First-principles data

crystal & space group & system & method & remark & result \\
\hline
TiTa₂Se₄ & C2/m & - & DFT-PBEsol & - & density of states within about 0.2 eV of the Fermi level 0.548 states/eV per atom; spin polarisation near the Fermi level 12.09 %; largest spin moment on one atom 0.724 μB \\
TaMo3Se8 & P-6m2 & +1.6% biaxial strain in the (0001) plane & LDA+SOC & - & density of states within about 0.4 eV of the Fermi level 0.202 states/eV per atom \\
Cr₃Pt₁₂Al & P4/mmm & - & PET-OMat-S (machine-learned potential) & - & lowest optical phonon at the zone centre (negative if imaginary) 43.89 cm⁻¹ \\
La₂Ir₃RhGe₄ & P-4m2 & pressurized to 5 GPa & DFT-PBEsol & - & volume 17.8 Å³ per atom \\
NbSe & P63/mmc & - & vdW-DF3-opt1 & - & volume 17.5 Å³ per atom \\
InZnBi & Cm & - & DFT-r2SCAN & doubtful: it relaxed to a cell whose proportions differ from the given one's by over 8% & lowest optical phonon at the zone centre (negative if imaginary) 21.06 cm⁻¹ \\
Ba2SrY3Ag3Al3 & Imm2 & - & HSE12 & - & volume 28.6 Å³ per atom \\
Ag₂FeCuP₂O₈ & P-4 & +1.5% [001] uniaxial strain & DFT-r2SCAN & - & largest spin moment on one atom 3.629 μB; energy relative to the unstrained cell 0.126 meV/atom; uniaxial stress, positive in tension 0.182 GPa \\
ZnPtF₆ & R-3 & lattice fixed to that of NiPtF₆ & B3LYP & - & calculated smallest direct gap 4.640 eV \\
ScHfCoZn & P4mm & ↑↓↑↓ spin stacking of (001) planes & TASK & doubtful & net moment 0.00 μB per atom \\
RbRhS2 & R3m & - & DFT-PBEsol & - & hole mass (harmonic mean over directions) 1.240 m_e; shear modulus (Hill average) 36.81 GPa; Young's modulus (Hill average) 94.23 GPa; elastic constant C11 138.8 GPa; elastic constant C12 54.22 GPa \\
SmTi₂AlN & P4/mmm & - & LDA (VWN) & - & net moment 1.20 μB per atom \\
PtSn₄S₈Se₂ & P3m1 & - & mBEEF & - & mean electron mass 0.63 electron masses \\
Nb₂V₂Pt & Pm & Pm ordering, 52% unlike pairs & TASK & - & density of states within about 0.4 eV of the Fermi level 0.982 states/eV per atom \\
Rh₅GaAs & P4/mmm & - & PET-OMat-S (machine-learned potential) & - & volume 14.9 Å³ per atom \\
Li₄PtO₄ & I4/m & - & DFT-HSE06 & doubtful: it relaxed to a cell whose proportions differ from the given one's by over 8% & energy of formation -1.40 eV per atom \\